Computed values

At the r²SCAN level, orthorhombic Pd2B (space group #58) shows a formation energy from the elements of -0.28 eV per atom.
At the r²SCAN level, orthorhombic CsNa3BaO3 (space group #44) shows a theoretical density of 4.12 g/cm³ and a cohesive energy (E_coh) of 3.30 eV per atom.
According to HSE (33% exact exchange) with charged-cell correction, SnS, doped with 10^19.1 cm⁻³ Li, grown at 400 °C with anion share 1 has an acceptor energy level of 0.00139 eV.
At the r²SCAN level, ZrIr3Pt2Al2 (space group P4/mmm) shows a formation energy from the elements of -1.00 eV per atom.
At the r2SCAN+rVV10 level, Li4TiS4 (space group I-42m) shows a theoretical density of 1.87 g/cm³, an energy relative to competing phases of 58 meV/atom and a cohesive energy (E_coh) of 4.12 eV per atom.
According to PBE-D3(BJ), the CAN-structured AlPO4 molecular sieve under 6 bar at 480 K has an energy relative to quartz of 10.4 kJ/mol per T.
At the PBE level, the tetragonal Y2MgGa2 (201) surface (space group #127) shows a γ_surf of 1.05 J/m².
At the r²SCAN level, the (101) surface of PdAc2O4 (space group I4/mmm) shows a γ_surf of 0.99 J/m².
According to r²SCAN, orthorhombic CuAlTe2 (copper aluminum ditelluride) (space group #33) has a theoretical density of 5.24 g/cm³, an energy relative to competing phases of 8 meV/atom and a cohesive energy (E_coh) of 3.42 eV per atom. When CuAlTe2 (chalcopyrite, I-42d) is measured, the density is 5.5 g/cm³.
At the PBE level, CsOs2P2 (space group I4/mmm) shows a net spin moment of 0.00 μ_B/atom.
At the r2SCAN+rVV10 level, Cs3Ta6Sn2Sb8 (space group R-3m) shows a formation energy from the elements of -0.35 eV per atom.
According to our DFT code (PBE), Os3Pd-covered Os(0001) at P = 100 Pa and T = 150 °C has an energy of the most favorable exchange with the second layer of 1.20 eV, a forward barrier of the O + H step of 1.72 eV, a barrier height for OH + H of 0.96 eV and a log10 of the cleaning time in s of 6.64.
At the VASP (HSE06 on PBE+U geometries) level, the Ca-doped Ga17In19N36 layer with a thickness of 10 nm shows an Et − Ev of 0.5157 eV, a log10 of the SRH recombination lifetime of -7.48 s and a log₁₀ IQE at 10 A/cm² of 0.703 %.
At the DFT code (PBEsol) level, HfO2: monoclinic HfO2 with 1 O and 4 H added, in charge state +2, structure 6d997c shows a ΔE vs. initial structure of -0.16 eV.
At the r2SCAN+rVV10 level, orthorhombic La2RhPtH (space group #38) shows a calculated E_gap of 0.00 eV.
At the DFT code (PBEsol) level, Si: silicon with 1 C, 1 O and 1 H added, in charge state −1, structure 85fb9e shows a ΔE vs. initial structure of -1.77 eV.